First-principles data

CaAuGa (Pnma), r2SCAN structure, axes b < a < c by LAK + Boltzmann transport with a constant mean free path (remark: the same calculation in r2SCAN missed its lab check; the mean Hall coefficient's sign depends on the scattering that is assumed) -> ordinary weak-field Hall coefficient at 295 K (negative if electron-like) (field along a) 0.449 ×10⁻¹⁰ m³/C, ordinary weak-field Hall coefficient at 295 K (negative if electron-like) (field along b) -3.79 ×10⁻¹⁰ m³/C, ordinary weak-field Hall coefficient at 295 K (negative if electron-like) (field along c) -4.33 ×10⁻¹⁰ m³/C, ordinary weak-field Hall coefficient at 295 K (negative if electron-like) (averaged over directions) -2.56 ×10⁻¹⁰ m³/C
gaseous Ga(MeCp)Me2, name: dimethyl(methylcyclopentadienyl)gallium by ωB97X-D3(BJ) -> shortest Ga-C distance (center to ligand) 1.956 Å, longest Ga-C distance (center to ligand) 3.140 Å, C-Ga-C angle 125 degrees, smallest C-Ga-MeCp angle 97 degrees, largest C-Ga-MeCp angle 138 degrees
polar o-HfO2 (011) (bulk Pmn2_1, free-standing slab, 8 cation layers), indexed on a 3.4 × 5.1 × 3.8 Å cell, bare, faces named by its polarization as cut by r2SCAN+rVV10 (remark: not checked against measurements; the film left that phase as it relaxed, and what it became depends on the search; the phase may yet survive in DFT; a lower form may have been missed) -> spacing between cation layers 1 and 2 (counted from the polarization's positive face) 3.156 Å, spacing between cation layers 2 and 3 (counted from the polarization's positive face) 3.143 Å, spacing between cation layers 3 and 4 (counted from the polarization's positive face) 3.143 Å, spacing between cation layers 4 and 5 (counted from the polarization's positive face) 3.142 Å, spacing between cation layers 5 and 6 (counted from the polarization's positive face) 3.143 Å, spacing between cation layers 6 and 7 (counted from the polarization's positive face) 3.143 Å
solid Zr(C5H5)(NMe2)2Cl, molecular crystal, space group P21/c, 4 formula units per primitive cell, hypothetical packing copied from the Ti analogue by rev-vdW-DF2 -> density 1.537 g/cm³, lattice constant along the unique axis 11.127 Å
InSb, Ta substituting for In by HSE06 (remark: an unsure finite-size correction; spin-orbit coupling matters here, and is left out; less sure for a partly filled d or f shell; this method missed its lab check) -> transition level above valence band (+1/0) 0.14 eV, transition level below conduction band (+1/0) 0.22 eV
IrAl (Pm-3m, #221), neutral Al vacancy, removed Al referred to the pure element by RPBE on rescaled r2SCAN geometries (remark: not checked against measurements; the real crystal is probably full of vacancies, unlike this ideal one) -> formation energy 1.27 eV
ZrSiO4 (I41/amd), H on O's site by r2SCAN (remark: this charge state isn't settled) -> distance from the H atom to its nearest neighbour, Zr (charge -2) 1.87 Å, displacement of the H atom from the lattice site (charge -2) 1.04 Å, distance from the H atom to its nearest neighbour, Si (charge -3) 1.78 Å, displacement of the H atom from the lattice site (charge -3) 1.06 Å
scandium-doped HfO2 in the polar Pca2_1 phase, Sc on 6.25% of cation sites with compensating V_O on 1.56% of O sites, (001) film at +3% biaxial strain, one quasi-random Hf30Sc2O63 cell by r2SCAN+rVV10 -> mean Bader charge of Sc 2.12 e, mean Bader charge of Hf 2.73 e, mean Bader charge of O -1.37 e
a bilayer of α-In2Se3-type Ga2S3 (fourfold side up) on α-In2Se3-type Ga2S3 (fourfold side down) in AbBcA CaBbC stacking, sites lettered from the bottom, anions in capitals by optB86b-vdW (remark: not checked against measurements) -> computed band gap 1.59 eV
Ir (Fm-3m, #225), vacancy-mediated W diffusion, on Ir's site, paired with a vacancy of Ir by optB86b-vdW on r2SCAN geometries (remark: not checked against measurements) -> migration barrier (in all three dimensions) 3.00 eV, top of the highest hop in which the guest moves (above the lowest guest-vacancy pair) 3.00 eV, solute-vacancy binding energy (positive if they attract) -0.09 eV
HfCo6Ge6 (P6/mmm), r2SCAN structure by r2SCAN + Boltzmann transport with a constant mean free path (remark: this method missed its lab check; the bands' parts of the mean Hall coefficient nearly cancel, so unequal scattering could change even its sign; so anisotropic that a polycrystal's value can lie far from the mean) -> apparent carrier density from the size of the mean Hall coefficient at 295 K 3.21 ×10²² cm⁻³, Hall mobility at 295 K per nm of mean free path 1.22 cm²/(V s)
amorphous-phase In2O3, reaction In-O + H2O → In-OH + H-O of one molecule with one In-O bond, at one 2.23 Å bond picked as typical, with the attacked In bonded to 6 O, and the leaving O to 4 In at angles of 101°, 103° and 114° to the bond, with the molecule beside it, before it reacts by r2SCAN+rVV10 (remark: a learned potential made the glass; other bonds change too) -> distance from the attacked In to the leaving O 2.18 Å, distance from the attacked In to the molecule's O 2.96 Å, distance from the molecule's O to the transferred H 1.00 Å, distance from the leaving O to the transferred H 1.61 Å
reaction Al(CH3CH(CH2)CH3)3(g) + Rh(CH2CHCH2)(CO)2(g) → RhAl(s) + 3 CH3C(CH2)CH3(g) + 1/2 CH3CHCH2(g) + 1/2 CH2CCH2(g) + 2 CO(g) + 3/2 H2(g) by CCSD(T) with measured sublimation enthalpies and rev-vdW-DF2's formation energy of the solid -> reaction enthalpy at 298 K 0.59 eV
scission of the Si-N bond of Si(NH2)2F-N(SiH3)2 (a Si3N4 model cluster) by OH⁻ in aqueous solution, 3 further explicit waters, etchant at 1 mol/L, associative path by r2SCAN-D4/SMD//B3LYP-D4 (remark: this method missed its lab check; the change with temperature is unreliable; probably overstates the barrier, as another protonated group would leave first; ωB97M-V's Si-N barriers are far below those from measured etch rates) -> log10 of the Eyring rate per bond in s⁻¹ (80 °C, 1 mol/L of etchant) 4.1
bare (111)-oriented aluminum surface, Br atom (bonded to Al of the surface) of reacted HBr (split into Br (on Al) and H (on Al)), coverage 0.91 per nm² by r2SCAN ΔSCF on r2SCAN+rVV10 geometries (remark: not checked against measurements; other products may be lower) -> core-level Br 3d5/2 binding-energy shift (relative to Br bonded to H in gaseous HBr, after adding the adsorbate-free surface's work function) -4.90 eV, initial-state part of the Br 3d5/2 shift (relative to Br bonded to H in gaseous HBr, after adding the adsorbate-free surface's work function) -1.35 eV, final-state (screening) part of the Br 3d5/2 shift (relative to Br bonded to H in gaseous HBr, after adding the adsorbate-free surface's work function) -3.55 eV
Cl_O defect in a-In-Ga-Zn-O with a cation ratio of In:Ga:Zn = 1:3:2 by HSE06 (relaxed in HSE06) (remark: a learned potential made the glass; not checked against measurements; some of its traps are shallow in r2SCAN, and may ionise in a larger cell) -> standard deviation over sites of the transition level (+1/-1) 0.29 eV
amorphous In-Ga-Zn oxide (In:Ga:Zn = 1:1:4), In atom (with a share of the trapped electrons; neighbours O at 2.07, 2.09 and 2.27 Å; nearest metal Zn at 2.45 Å; 4.27 Å from the defect) at interstitial H (charge -1; as a hydroxyl; nearest metals Ga at 2.5 Å, Zn at 2.6 Å, Zn at 2.6 Å, In at 2.6 Å and Zn at 2.7 Å) by r2SCAN (remark: a learned potential made the glass; it may ionize in a larger cell; metals trap two of the electrons, and in HSE06 such forms are almost never as stable as charge +1) -> gain of s electrons in the atom's sphere (relative to the same atom without the defect) 0.20
4H-SiC(0001), with one H on each top Si atom, after adsorbing 2.0 H per nm², 0.98 nm² cell by HSE06//r2SCAN+rVV10 (remark: a rebuilt layer, which a real surface needn't reach; on the hexagonally stacked one of this polytype's two terraces; r2SCAN+rVV10 missed its lab check on level shifts) -> shift of the vacuum level from the unmodified surface (against the potential deep in the slab) -0.06 eV
β-Si3N4(0001) slab terminated by 6.0 NH2 and 6.0 NH per square nanometer of surface, F atom (bonded to Si; F-Si 1.65 Å; one of 2 alike) of intact adsorbed SiF4, coverage 0.67 per nm² by HSE06 ΔSCF on r2SCAN+rVV10 geometries (remark: not checked against measurements) -> core-level F 1s binding-energy shift (relative to F bonded to Si in gaseous SiF4) -5.12 eV
Ge(OH)3-SiH3 (solvent: water), before any attack on the bond shown by the dash by B3LYP-D4/C-PCM -> Ge-Si distance (bond to the leaving group) 2.400 Å
Sc atom dissolved interstitially in amorphous Al2O3, charge +1, Fermi level at mid-gap, mean over cells' lowest sites by HSE06 on r2SCAN geometries (remark: not checked against measurements; a learned potential made the glass; the glass settled further in some cells; charge or spin leaves the guest in some cells) -> solution energy (against a free Sc atom) -5.15 eV
O vacancy in the near-interface region of crystalline monoclinic HfO2(001) on amorphous SiO2, 3.5 Å into the amorphous SiO2 from interface 2, at a site bonded to 2 Si by HISS (remark: one site in one model; includes a wider rearrangement of the stack; the same calculation in HSE06 missed its lab check) -> transition level above valence band of monoclinic HfO2 (+2/0) 2.57 eV
W(110) surface covered by half a monolayer of oxygen on triply coordinated sites in a (2×1) pattern, reaction H2 → H* + H* (with one H going to the surface's O), 1.13 nm² cell, gas at 10 Pa by transition-state theory on optB88-vdW//r2SCAN+rVV10 (remark: r2SCAN+rVV10 missed its lab check on barriers; a lower path may exist; the product can fall back, so it assumes a further step that takes 1 s; with estimated vibrations) -> log10 of the net rate per site in s⁻¹, ignoring competing reactions (150 °C) -11.2, log10 of the net rate per site in s⁻¹, ignoring competing reactions (250 °C) -11.1, log10 of the net rate per site in s⁻¹, ignoring competing reactions (350 °C) -11.0, log10 of the net rate per site in s⁻¹, ignoring competing reactions (450 °C) -11.0
first TS on the Si–O cleavage pathway for F⁻ attack on the SiO2 model cluster Si(OH)3-OSiH3 in aqueous solution, 6 further explicit waters, etchant at 1 mol/L, associative path; at this point: Si-F forms by B3LYP-D4/C-PCM -> Si-O distance (bond to the leaving group) 1.658 Å, magnitude of the imaginary frequency 169 cm-1, Si-F distance (forming bond) 2.276 Å, angle between the forming bond and the bond to the leaving group 176 degrees
the reaction MoO2F* → MoO2* + F* on Mo(110) precovered with 16.9 Si per nm², 1.12 nm² cell by RPBE//rev-vdW-DF2 (remark: the barrier may be too high, as the path starts above the reactants' lowest state) -> reverse activation barrier from the separately adsorbed products 1.38 eV, energy of the transition state less that on the clean surface, both relative to the gas 1.65 eV
amorphous indium gallium zinc oxide with an atomic ratio of In:Ga:Zn = 1:3:6, O atom (bonded to 1 Ga and 3 Zn; 3.41 Å from the defect) at an O vacancy (charge 0; the missing O was bonded to 1 Ga and 3 Zn; nearest metals Zn at 1.4 Å, Zn at 1.6 Å, Zn at 2.0 Å, Ga at 2.5 Å and Zn at 2.9 Å) by LAK on r2SCAN geometries (remark: such values missed their lab check; a learned potential made the glass) -> quadrupole coupling C_Q of ¹⁷O -2.08 MHz
amorphous InGaZnO4 of low density (4.75 g/cm³), O atom (bonded to 1 In, 1 Ga and 1 Zn at 1.85 to 2.11 Å), defect-free, quenched sample 2 by LAK on r2SCAN geometries (remark: such values missed their lab check; a learned potential made the glass) -> quadrupole coupling C_Q of ¹⁷O 4.76 MHz
Os (P63/mmc), free-standing 1 nm diameter [0001] nanowire, 24 atoms per repeat, 300 K, current along the wire by r2SCAN (remark: not checked against measurements; magnetic here, unlike the bulk, perhaps spuriously; functionals differ widely on its moments) -> ballistic conductance 9.63 G₀, ballistic conductance per cross-sectional area 0.956 ×10¹⁵ S/m², ratio to the bulk's ballistic conductance per area 0.665, ratio to the bulk's conductivity (at the same constant relaxation time) 0.284, share of the ballistic conductance in the majority spin channel 53 %
midpoint geometry between the AbA-BcB and AbA-CaC stacking orders of R-type bilayer MoSe2, at +1% biaxial strain, sites lettered from the bottom, anions in capitals by HSE06-D3(BJ) on r2SCAN+rVV10 geometries (remark: not checked against measurements; sensitive to the layer spacing, which this method didn't relax) -> energy relative to AbA BcB stacking 28.46 meV per unit cell
reaction Ti(N(CH3)2)2Cl* + AlH(CH3)2Cl* → TiH(N(CH3)2)2Cl* + Al(CH3)2Cl* on Al-terminated γ-TiAl(110) by harmonic transition-state theory on r2SCAN+rVV10//rev-vdW-DF2 (remark: the same calculation in rev-vdW-DF2 missed its lab check on barriers; the barrier may be far too high, as the path may not begin at the reactant's lowest pose; the slab's lower magnetic state isn't used) -> log10 of the backward rate constant in s⁻¹ (300 °C, per site at unit coverages) -0.2
amorphous TiO2 film surface with an areal OH density of 4.1/nm², reaction O-H* + Ru(EtCp)2 → O-Ru(EtCp)* + EtCpH (Ru(EtCp)2 = bis(ethylcyclopentadienyl)ruthenium) at a full inhibitor layer of butanethiol (bound by BuSH + OH* → C4H9S* + H2O; 2.7 per nm²), less one molecule per cell,, 1.46 nm² cell, gas at 10 Pa by transition-state theory on HSE06-D3(BJ)//r2SCAN+rVV10 (remark: not checked against measurements; one patch of a glass that a learned potential made; with estimated vibrations) -> log10 of the net rate per site in s⁻¹, ignoring competing reactions (150 °C) -19.1, log10 of the net rate per site in s⁻¹, ignoring competing reactions (250 °C) -15.7, log10 of the net rate per site in s⁻¹, ignoring competing reactions (350 °C) -13.5
gaseous PH2(NEt2), name: (diethylamino)phosphine by CCSD(T)//ωB97X-D3(BJ) (remark: not checked against measurements) -> vertical ionization energy 8.53 eV, adiabatic ionization energy 7.67 eV